| Formula | Symmetry | Theory | Largest lasting moment of a d shell in the paramagnet [μB] | Largest instantaneous moment of a d shell [μB] | Mass enhancement of the quasiparticles |
|---|---|---|---|---|---|
| NbTi4N4 | I4/m, tetragonal | PBEsol+DMFT | 0.116 | 1.670 | 1.164 |